With HSE06 + SOC, we obtain for p-type transport in rhombohedral InSbSe2 (space group No. 166) a peak relaxation-time-normalized power factor at 300 K of 28 ×10¹⁰ W/(m K² s), a peak relaxation-time-normalized power factor at 600 K of 90 ×10¹⁰ W/(m K² s) and a peak relaxation-time-normalized power factor at 900 K of 150 ×10¹⁰ W/(m K² s).

With HSE06 + SOC, we obtain for electrons in the conduction band of monoclinic CdCu2S2SiTe2 (space group No. 5) a peak relaxation-time-normalized power factor at 300 K of 4.3 ×10¹⁰ W/(m K² s), a peak relaxation-time-normalized power factor at 600 K of 15 ×10¹⁰ W/(m K² s) and a peak relaxation-time-normalized power factor at 900 K of 30 ×10¹⁰ W/(m K² s).

With HSE06 + SOC, we obtain for p-type transport in trigonal Ba2NiO6Pt (space group No. 164) a peak relaxation-time-normalized power factor at 300 K of 11 ×10¹⁰ W/(m K² s), a peak relaxation-time-normalized power factor at 600 K of 10 ×10¹⁰ W/(m K² s) and a peak relaxation-time-normalized power factor at 900 K of 9.2 ×10¹⁰ W/(m K² s).

With r²SCAN + SOC, we obtain for electrons in the conduction band of yavapaiite-type BaHfO8P2 a peak relaxation-time-normalized power factor at 300 K of 12 ×10¹⁰ W/(m K² s), a peak relaxation-time-normalized power factor at 600 K of 21 ×10¹⁰ W/(m K² s) and a peak relaxation-time-normalized power factor at 900 K of 24 ×10¹⁰ W/(m K² s).